DFT results

* CoCr3Nb2 [R-3m], point defect Ni_Co, 1 in 4: r2SCAN+rVV10 (remark: doubtful: a missing or small moment may come from starting with too little spin, or none) substitutional energy -0.28 eV
* CuNiCoSi [F-43m], point defect Mn_Co, 1 in 8: GGA-PBEsol substitutional energy 0.44 eV
* rock-salt TaC [Fm-3m], Ir substituting for Ta, 1 in 16: vdW-DF3-opt1 substitutional energy 4.49 eV
* zinc-blende boron arsenide, point defect P_B, 1 in 27: BEEF-vdW (remark: doubtful) substitutional energy 3.34 eV
* PbSe2 (lead diselenide) [I4/mcm], point defect Mn_Pb, 1 in 8: r²SCAN substitutional energy 0.24 eV
* InZn2Ca2 [P4/mbm], point defect Mg_In, 1 in 6: r²SCAN substitutional energy 0.67 eV
* In3BN4 [P63mc], point defect C_N (site 1 of 2), 1 in 16: r²SCAN substitutional energy 2.92 eV
* ordered Ga0.5Al0.5As0.125Sb0.875 [Cm], point defect Mg_Al (site 4 of 4), 1 in 12: HSE (remark: doubtful: it includes the strain energy of another functional's geometry) substitutional energy 0.60 eV
* NiCuSn2 [P-3m1], Pb substituting for Sn, 1 in 18: GGA-PBEsol substitutional energy 0.68 eV
* Pd14FeTa [P4/mmm], point defect In_Pd (site 4 of 5), 1 in 28: PET-OMat-S (machine-learned potential) substitutional energy -0.63 eV
* perovskite ZrLaNO2, point defect C_N, 1 in 8: PET-OMat-S (machine-learned potential) substitutional energy 3.83 eV
* bcc Fe [Im-3m], V substituting for Fe, 1 in 32: r²SCAN (remark: doubtful) substitutional energy -0.62 eV
* Zr2Si [I4/mcm], Ru substituting for Si, 1 in 8: r2SCAN-L (remark: doubtful: it includes the strain energy of another functional's geometry) substitutional energy 1.67 eV
* ordered Cd0.375Zn0.625S0.25Te0.75 [Cm], point defect Au_Cd (next to 1 S and 3 Te), 1 in 6: r2SCAN+rVV10 (remark: doubtful: it includes the strain energy of another functional's geometry) substitutional energy 1.58 eV
* TaTi2Si6 [C222], vanadium-on-tantalum substitution, 1 in 4: HSE substitutional energy 0.27 eV
* α-lead dioxide [Pbcn], point defect Al_Pb, 1 in 8: GGA-PBEsol substitutional energy -3.27 eV
* alpha-GeTe [R3m], In substituting for Ge, 1 in 27: r2SCAN+SOC (remark: doubtful: it includes the strain energy of another functional's geometry) substitutional energy -0.55 eV
* Al3Co2 [I4/mmm], point defect Cu_Co, 1 in 10: GGA-PBEsol substitutional energy 0.89 eV
* Nb3S4 [P63/m], point defect Ni_Nb, 1 in 12: r2SCAN+rVV10 (remark: doubtful: it includes the strain energy of another functional's geometry) substitutional energy 2.21 eV
* 6H-ZnS [P63mc], As substituting for Zn (site 2 of 3), 1 in 24: MS-PBEl (remark: doubtful: it includes the strain energy of another functional's geometry) substitutional energy 3.84 eV
* Ni6BSi2 [P31m], Ge substituting for Si, 1 in 6: PET-OMat-S (machine-learned potential) substitutional energy 0.79 eV
* SrAg2GeS3Se [P1], Te substituting for S (site 3 of 3), 1 in 12: r²SCAN substitutional energy 0.95 eV
* CrSc2SbO8 [Cmmm], point defect Ca_Sc, 1 in 8: r²SCAN substitutional energy 4.17 eV
* Au2Nb3 [I4/mmm], point defect Ag_Au, 1 in 10: HSE substitutional energy 0.70 eV
* B8 aluminum phosphide, point defect Te_P, 1 in 18: GGA-PBEsol (remark: doubtful) substitutional energy 0.47 eV
* Zn8S5Se3 [Pmm2], As substituting for Se (site 2 of 2), 1 in 6: PET-OMat-S (machine-learned potential) substitutional energy 1.85 eV
* Ge3SiC [Cm], B substituting for C (next to 3 Ge and 1 Si), 1 in 6: BLYP (remark: doubtful: it includes the strain energy of another functional's geometry) substitutional energy -0.94 eV
* ordered Sn0.5Ge0.5O2 [Cmmm], point defect Ga_Ge, 1 in 8: DFT-LDA (remark: doubtful: it includes the strain energy of another functional's geometry) substitutional energy 1.25 eV
* Co5Si3 [P63/mcm], point defect Fe_Co (8-fold site), 1 in 20: r²SCAN (remark: doubtful: the cells may be in different spin or electronic states, so their differences needn't come from the stated change) substitutional energy -0.06 eV
* Bi2La3S [P-3m1], point defect Se_S, 1 in 4: SOGGA (remark: doubtful: it includes the strain energy of another functional's geometry) substitutional energy 0.24 eV
* PtRh2Nb [P4/mmm], vanadium-on-niobium substitution, 1 in 8: GGA-PBEsol substitutional energy 0.83 eV
* ordered InP0.5As0.5 [Cm], point defect C_P (site 1 of 4), 1 in 8: HSE (remark: doubtful: it includes the strain energy of another functional's geometry) substitutional energy 3.83 eV